{"compound": "amorphous oxide with a metal composition of In:Ga:Zn = 2:1:2", "system": "O atom (bonded to 3 In and 1 Zn; 3.36 Å from the defect) at an O vacancy with one H 2.2 Å away (charge -1; as H on metal; the missing O was bonded to 2 In and 1 Zn; the metals nearest to the vacant site are Zn at 1.7 Å, In at 2.0 Å, In at 2.4 Å, Zn at 2.9 Å and Ga at 3.5 Å)", "method": "r²SCAN", "remark": "not checked against measurements; a learned potential made the glass; metals trap two of the electrons, and in HSE06 such forms are almost never as stable as charge +1; without the cell's charged background, about 0.2 eV higher per unit of positive charge; with the core hole its sign may differ", "initial-state contribution to the O 1s binding energy shift from the average over O atoms in the defect-free film [eV]": 0.00, "initial-state O 1s core-level shift (CLS) from the same atom's binding energy in the pristine structure [eV]": -0.16}
{"compound": "gaseous Fe(allyl)2", "system": "name: bis(allyl)iron", "method": "binary-encounter-Bethe (BEB) theory on G0W0 levels//ωB97X-D3(BJ)", "remark": "not checked against measurements", "electron collisional ionisation rate coefficient in a Maxwellian plasma with kT_e = 2 eV [m³/s]": 1.1e-15, "electron collisional ionisation rate coefficient in a Maxwellian plasma with kT_e = 3 eV [m³/s]": 6.7e-15, "electron collisional ionisation rate coefficient in a Maxwellian plasma with kT_e = 5 eV [m³/s]": 3.5e-14, "electron collisional ionisation rate coefficient in a Maxwellian plasma with kT_e = 10 eV [m³/s]": 1.6e-13}
{"compound": "unsupported 6-cation-layer ZrO2 (001) slab cleaved from the centrosymmetric orthorhombic Pbcn phase", "system": "indexed on a 5.0 × 5.6 × 5.2 Å cell, with 1 H2O taken up on each face per 28 Å² cell", "method": "one-shot HSE06 on r2SCAN+rVV10 orbitals and geometries", "remark": "not checked against measurements; the Pbcn crystal isn't quite a minimum; it may have no barrier to the lower form; only metastable", "E_rel w.r.t. monoclinic P21/c bulk and H2O(g) at 0 K [meV per cation]": 309.5}
{"compound": "zircon-type HfSiO4", "system": "(Ti_Hf + V_O) complex, charge +1, spin 1/2, about Cs symmetry, nucleus: Si with 4 O at 1.62 to 1.63 Å, 3.46 Å from the atom with the most spin", "method": "r2SCAN on HSE06 geometries", "spin density integrated over the atom's Voronoi cell [electrons]": 0.002}
{"compound": "amorphous In-Ga-Zn oxide (In:Ga:Zn = 4:1:1)", "system": "O atom (bonded to 2 In, 1 Ga and 1 Zn; 3.03 Å from the defect) at interstitial H (charge -1; as H on metal; nearest metals In at 1.8 Å, In at 2.1 Å, Zn at 3.0 Å, In at 3.1 Å and In at 3.4 Å)", "method": "r²SCAN", "remark": "not checked against measurements; a learned potential made the glass; usually not the lowest form at this charge; without the cell's charged background, about 0.2 eV higher per unit of positive charge; with the core hole its sign may differ", "initial-state contribution to the O 1s binding energy shift from the average over O atoms in the defect-free film [eV]": 0.01, "initial-state O 1s core-level shift (CLS) from the same atom's binding energy in the pristine structure [eV]": -0.33}
{"compound": "gaseous ScCl2(NHtBu)", "system": "name: (tert-butylamido)dichloroscandium", "method": "G0W0@ωB97X-D3(BJ)//ωB97X-D3(BJ)", "remark": "not checked against measurements", "E_B of occupied level 19 (numbered from the HOMO, degenerate levels grouped) [eV]": 27.4, "E_B of occupied level 20 (numbered from the HOMO, degenerate levels grouped) [eV]": 39.6}
{"compound": "unsupported monolayer h-BN", "system": "one impact of a neutral 25 eV Ar atom, incident along the normal, aimed at a point 0.1 Å from the highest B atom, on a line that passes 0.10 Å from B at the top and 1.38 Å from N at the top, slab at 0 K, depths below the host's highest atom, negative above it", "method": "r2SCAN molecular dynamics", "remark": "one trajectory, not a mean", "potential energy gained by the system at time 1.2 fs [eV]": -0.03, "potential energy gained by the system at time 7.1 fs [eV]": 0.11, "potential energy gained by the system at time 13 fs [eV]": 1.41, "potential energy gained by the system at time 19.1 fs [eV]": 6.82, "potential energy gained by the system at time 24.4 fs [eV]": 13.38, "potential energy gained by the system at time 32.8 fs [eV]": 11.63}
{"compound": "clean (111) surface of gold", "system": "band of the rock of CH3 bonded to Si (the highest in wavenumber of 3 such; 3 modes per cell) at the reacting site after the step SiMe3(NMe2) → SiMe3* + NMe2*, 1.2 nm² cell", "method": "r2SCAN+rVV10", "remark": "not checked against measurements; the real surface's full reconstruction is left out; the product may have lower forms", "surface-normal component of the infrared intensity per cell [km/mol]": 75}
{"compound": "Hf0.5Zr0.5O2 + 6.25 at.% La + 6.25 at.% Ta (cation basis), orthorhombic Pbca, antipolar", "system": "clamped to the polar phase's (001) plane at -2% biaxial strain, in its own lowest orientation, one quasi-random Hf14Zr14La2Ta2O64 cell", "method": "r2SCAN+rVV10", "effective coordination number of Ta": 6.7, "average bond length of Ta [angstrom]": 2.052, "effective coordination number of O": 3.3, "average bond length of O [angstrom]": 2.139}
{"compound": "amorphous oxide with a metal composition of In:Ga:Zn = 2:3:1", "system": "O atom (neighbours Ga at 1.83 Å (which has 5 O), Zn at 2.09 Å (5 O), In at 2.10 Å (6 O)), defect-free, quenched sample 5, 1 eV broadening, energy scale calibrated to ZnO's measured peak", "method": "r2SCAN with a full core hole", "remark": "not checked against measurements; a learned potential made the glass", "O K-edge σ_abs at peak 1 of 4 [Mb]": 0.99, "O K-edge absorption cross section at the 2nd of 4 peaks [Mb]": 0.62, "O K-edge absorption cross section at the 3rd of 4 peaks [Mb]": 0.60, "oxygen K-edge X-ray absorption cross section at peak 4 of 4 [Mb]": 0.40}
{"compound": "amorphous oxide with a metal composition of In:Ga:Zn = 1:1:2", "system": "O atom (bonded to 2 In and 2 Zn; 2.59 Å from the defect) at interstitial H (charge -1; as a hydroxyl; nearest metals Zn at 2.5 Å, Zn at 2.6 Å, Zn at 2.6 Å, Zn at 2.6 Å and In at 2.7 Å)", "method": "r²SCAN", "remark": "such values missed their lab check; a learned potential made the glass; it may ionize in a larger cell; metals trap two of the electrons, and in HSE06 such forms are almost never as stable as charge +1; includes a lasting rearrangement of the glass", "nuclear quadrupole coupling constant C_Q of ¹⁷O [MHz]": 1.58, "EFG asymmetry parameter η": 0.37}
{"compound": "CuAl2", "space_group": "I4/mcm, #140", "system": "Ru randomly substituted for Cu, 6.2 per 100 lattice sites, or 19% of the Cu sites", "method": "LDA on PBEsol geometries", "electronic density of states at the Fermi energy, N(E_F) [states/(eV atom)]": 0.39}
{"compound": "SiCl4(ads) → SiCl3(ads) + Cl(ads) on Mo3Si(110) (Si termination, C precoverage 8.9 nm⁻²)", "system": "1.35 nm² cell", "method": "harmonic transition-state theory on optB88-vdW//rev-vdW-DF2", "remark": "the same calculation in rev-vdW-DF2 missed its lab check on clean surfaces' barriers; the surface itself rearranges; may include a further rebuilding of the surface; a lower path may have been missed", "lg(k_fwd/s⁻¹) at 200 °C": 6.8, "lg(k_fwd/s⁻¹) at 300 °C": 7.7, "lg(k_fwd/s⁻¹) at 400 °C": 8.4, "log10 of the reactive sticking coefficient at 300 °C, neglecting site blocking by the layer": -3.4}
{"compound": "fluorinated wurtzite ZnO(10-10) with 11.9 F per nm²", "system": "surface Zn atom (bonded to O and 2 F, and to N of the adsorbate; 0.2 Å below the adsorbate-free surface's top heavy atom) beside intact adsorbed pyridine, coverage 0.75 per nm²", "method": "PBEsol ΔSCF on r2SCAN+rVV10 geometries", "remark": "its lab check passed, but had no case like this; the surface is metastable, as it has a lower form; a bond of the surface opens", "ΔE_B(Zn 2p3/2) relative to the substrate line [eV]": 0.44}
{"compound": "aqueous conversion of [B(C2H3O2)2(OH)(H2O)] (tetrahedral, singlet, ligand bound by 2 carboxyl O) to [B(C2H3O2)2(OH)] (trigonal planar, singlet, ligand bound by 2 carboxyl O)", "system": "balanced by liquid water; ligand, in any protonation state: acetate", "method": "LC-ωPBE-D3(BJ)/SMD//B3LYP-D4 with no outer waters", "remark": "not checked against measurements", "standard Gibbs energy difference (products − reactants) at 25 °C [kJ mol⁻¹]": 10.3}
{"compound": "AlSb (F-43m) with Ge replacing 1.56% of the Al atoms (2.7×10²⁰ cm⁻³)", "system": "periodic array of neutral dopants, at the undoped r2SCAN+rVV10 lattice, no spin-orbit coupling", "method": "LAK on r2SCAN geometries", "remark": "not checked against measurements", "calculated mean in-gap impurity-band position ⟨E_IB⟩ − E_VBM (majority spin) [eV]": 1.14, "calculated low-energy edge of the spin-majority impurity band (IB) in the forbidden gap, measured from the VB top [eV]": 0.85, "calculated highest energy of the dopant-induced gap band in the majority spin channel with respect to the VBM [eV]": 1.22, "fractional occupation of the majority-spin impurity band in the band gap [%]": 96, "in-gap IB weight on Ge (majority spin, ↑) [%]": 21, "fraction of the majority-spin in-gap impurity band localized on the nearest neighbors of Ge [%]": 51}
{"compound": "gas-phase dissociative ionization e⁻ + NiH(dmamp) → NiH⁺ + dmamp + 2 e⁻", "system": "dmamp: 1-dimethylamino-2-methyl-2-propoxo", "method": "ωB97M-V//ωB97X-D3(BJ)", "remark": "not checked against measurements", "thermochemical threshold at 0 K [eV]": 12.19}
{"compound": "B interstitial segregant at the (114)[1-10] symmetrical tilt grain boundary in C11b-type MoSi2", "system": "one solute atom per 0.81 nm²", "method": "GGA-PBEsol", "remark": "not checked against measurements", "E_seg,min (bulk interstitial reference in MoSi2, negative = bound) [eV]": -1.47}
{"compound": "gaseous WOCl4", "system": "name: tetrachlorooxotungsten", "method": "G0W0@ωB97X-D3(BJ)//ωB97X-D3(BJ)", "remark": "not checked against measurements", "E_B of occupied level 13 (numbered from the HOMO, degenerate levels grouped) [eV]": 30.0}
{"compound": "amorphous Ga-Zn-O with Ga:Zn = 1:2", "system": "Zn atom (bonded to 4 O at 1.94 to 2.02 Å), defect-free, quenched sample 6", "method": "r²SCAN", "remark": "such values missed their lab check; a learned potential made the glass", "⁶⁷Zn C_Q [MHz]": 28.6, "EFG asymmetry parameter η": 0.44}
{"compound": "quartz (SiO2)", "space_group": "P3_221, #154", "system": "(S_O + V_O) complex, in its lowest form at each charge", "method": "HSE", "remark": "not checked against measurements", "lowest eigenvalue of the elastic dipole tensor in charge state 0 (positive for lattice expansion) [eV]": -7.8, "second-largest principal component of the elastic dipole tensor for charge state 0 (positive if the defect expands the lattice) [eV]": 2.3, "highest principal component of the elastic dipole tensor, P_max (charge state 0, positive for expansion of the host) [eV]": 11.5}
{"compound": "BiSbTe3", "space_group": "P2/m", "system": "interstitial Cu, an ordered alloy", "method": "r2SCAN+rVV10 with HSE06 band edges + a hydrogenic model with r2SCAN's band mass", "remark": "an unsure finite-size correction; a lower state may be missing; spin-orbit coupling matters here, and is left out; less sure for a partly filled d or f shell; this method missed its lab check", "trap level E_t − E_v (+/0) [eV]": 0.60, "trap depth E_c − E_t (+/0) [eV]": 0.00}
{"compound": "P/Mo(111)", "system": "1.9 P atoms/nm², most stable site", "method": "RPBE on rescaled rev-vdW-DF2 geometries", "remark": "the same calculation in rev-vdW-DF2 missed its lab check on pure metals", "adsorption energy of P relative to gas-phase PH3 − 3/2 H2 (negative = exothermic) [eV]": -2.13}
{"compound": "Ni substituting for Ru at the coincidence interface of RuAl(110) with Si-terminated 3C-SiC(111)", "system": "substituting on the most open Ru site, one solute atom per 1.64 nm², matched at 13:20 surface cells, rotated by 16.1°, SiC strained by 0.8% and -1.3%", "method": "r²SCAN", "remark": "not checked against measurements; an idealized interface, with no sites tried inside the SiC", "solute segregation energy, referenced to a substitutional site in bulk RuAl (negative values favour segregation) [eV]": 0.57}
{"compound": "diamond cubic Si", "space_group": "Fd-3m", "system": "Au on Si's site next to Bi on Si's site, charge -1, spin 1/2, about C1 symmetry, nucleus: Au with 3 Si at 2.35 to 2.38 Å and 1 Bi at 2.78 Å, part of the defect, 2.38 Å from the atom with the most spin", "method": "HSE", "remark": "transition-metal guests' couplings missed their lab check; the orbital term is left out, and may be large", "smallest-magnitude principal value of the ¹⁹⁷Au hyperfine tensor [MHz]": -4.60, "intermediate-magnitude principal value of the ¹⁹⁷Au hyperfine tensor [MHz]": -60.8, "largest-magnitude principal value of the ¹⁹⁷Au hyperfine tensor [MHz]": -68.4, "core contribution to the ¹⁹⁷Au Fermi-contact term (A_1c) [MHz]": -4.73}
{"compound": "cleavage of SiHCl3* into SiHCl2* + Cl* on a NbSi2(10-12) slab terminated by Si and pre-covered by 3.9 N(CH3)2 per nm²", "system": "1.53 nm² cell", "method": "harmonic transition-state theory on rev-vdW-DF2", "remark": "this method missed its lab check on clean surfaces' barriers; the barrier may be too low, as DFT didn't follow the whole path", "lg(k_fwd/s⁻¹) at 200 °C": -0.6, "lg(k_fwd/s⁻¹) at 300 °C": 1.7, "lg(k_fwd/s⁻¹) at 400 °C": 3.4, "log10 of the reactive sticking coefficient at 300 °C, neglecting site blocking by the layer": -11.1}
{"compound": "Ru", "space_group": "P6_3/mmc, #194", "system": "cleavage along a (0001) plane doped with Ta at Ru sites, 5.26 Ta per nm² or 1 per 3 primitive cells of the plane, neutral cell, cut between atomic planes 2.13 Å apart", "method": "PBEsol on rescaled r2SCAN geometries", "remark": "not checked against measurements", "change in the work of rigid separation from the pure host value, per tantalum atom [eV]": -0.27, "rigid-block cohesive strength estimated at the separation of maximum traction in r2SCAN [GPa]": 40.2, "relative change in peak traction compared with the pure crystal, estimated at the r2SCAN peak opening [%]": -4.4}
{"compound": "reaction Ni(cyclo[C(CHCH3)CHCHCHCH])(EtCp)* → Ni(EtCp)* + cyclo[C(CHCH3)CHCHCHCH]* on Al-terminated NiAl(100)", "method": "r2SCAN+rVV10//rev-vdW-DF2", "remark": "this method puts whole depositions too far uphill; a bond is so stretched that an adsorbate may be little more than its pieces", "reaction energy for separately adsorbed reactants and products [eV]": -0.87}
{"compound": "CH4* → CH3* + H* over Rh(211) with a CH3 precoverage of 7.5 per nm²", "system": "1.07 nm² cell", "method": "harmonic transition-state theory on rev-vdW-DF2", "remark": "this method missed its lab check on clean surfaces' barriers", "lg(k_fwd/s⁻¹) at 200 °C": -3.3, "lg(k_fwd/s⁻¹) at 300 °C": -1.1, "lg(k_fwd/s⁻¹) at 400 °C": 0.5, "log10(k_rev/s⁻¹) at 300 °C, per site at unit coverages": 9.7, "log10 of the reactive sticking coefficient at 300 °C, neglecting site blocking by the layer": -12.6}
{"compound": "chlorine substituting for oxygen in amorphous indium gallium zinc oxide (In:Ga:Zn = 3:1:1)", "system": "at an O site originally bonded to Ga at 1.87 Å, In at 2.18 Å, In at 2.25 Å, In at 2.30 Å", "method": "DD-PBE0", "remark": "a learned potential made the glass; not checked against measurements; one site in one model", "Fermi level, counted upwards from the conduction band minimum, at which the ion takes two electrons and parts into a neutral O vacancy and a distant ion (charge +1) [eV]": 0.09}
{"compound": "α-Ga2O3 (R-3c) with 1.56 at.% of the Ga sublattice occupied by Ti (6.5×10^20 cm^-3)", "system": "periodic array of neutral dopants, at the undoped r2SCAN lattice, site symmetry 1, no spin-orbit coupling", "method": "LAK on r2SCAN geometries", "remark": "not checked against measurements; another form is close in energy, and other methods may prefer it; one dopant per cell can't show mixed charge states", "free-carrier-to-dopant ratio n_free/N_dop (carriers in host bands)": 0.00}
{"compound": "wurtzite AlN", "system": "(O_N + Si_Al) complex, charge 0, Cs symmetry, atom: the defect's Si, with 3 N as neighbours", "method": "r²SCAN", "Einstein frequency along the stiffest axis (all other atoms fixed) [cm⁻¹]": 454, "second-highest vibrational wavenumber from the single-atom partial Hessian (all other atoms frozen) [cm⁻¹]": 423, "Einstein wavenumber along the softest principal axis (all other atoms fixed) [cm⁻¹]": 375}